Ni/Sr site exchange in tetragonal SrNi₂P₂ (I4/mmm) (charge: 0) was studied in r²SCAN (remark: ends as another defect, in which an exchanged atom lies far from the site that it was given), where its energy cost of swapping two nearby atoms equals 5.04 eV. Al and In on each other's sites in In7AlP8 (F-43m) (charge: 0) was studied in r2SCAN+rVV10, where its energy cost of swapping two nearby atoms equals -0.23 eV. Within r²SCAN, Ga/Y site exchange in cubic Y₃Ga₅O₁₂ (Ia3̄d) (charge: 0) is found to have an energy cost of swapping two nearby atoms of 2.82 eV. Within r²SCAN, Co/Fe site exchange in cubic FeCo₁₀B₃ (Fm3̄m) (charge: 0) is found to have an energy cost of swapping two nearby atoms of 0.05 eV. Within r²SCAN, Ge/Mn site exchange in tetragonal LaMn₂Ge₂ (I4/mmm) (charge: 0) is found to have an energy cost of swapping two nearby atoms of 2.48 eV. Within r²SCAN, Ca and Sn on each other's sites in CaSn (Cmcm) (charge: 0) is found to have an energy cost of swapping two nearby atoms of 3.22 eV. Cu/Ge site exchange in tetragonal YCu₂Ge₂ (I4/mmm) (charge: 0) was studied in r²SCAN, where its energy cost of swapping two nearby atoms equals 1.56 eV. Within r²SCAN, B/Si site exchange in orthorhombic CaSi₂B₂O₈ (Pnma) (charge: 0) is found to have an energy cost of swapping two nearby atoms of 0.76 eV. Al/Sc site exchange in inverse perovskite Sc₃AlN (charge: 0) was studied in r²SCAN, where its energy cost of swapping two nearby atoms equals 4.80 eV. Within r2SCAN+rVV10, Ba/Mg site exchange in trigonal BaMg₂P₂ (P3̄m1) (charge: 0) is found to have an energy cost of swapping two nearby atoms of 3.34 eV. Within r²SCAN, Pd and Ti on each other's sites in D024 TiPd3 (P63/mmc) (charge: 0) is found to have an energy cost of swapping two nearby atoms of 1.53 eV. Ge/Pt site exchange in orthorhombic CePtGe (Pmmn) (charge: 0) was studied in r²SCAN, where its energy cost of swapping two nearby atoms equals 1.27 eV.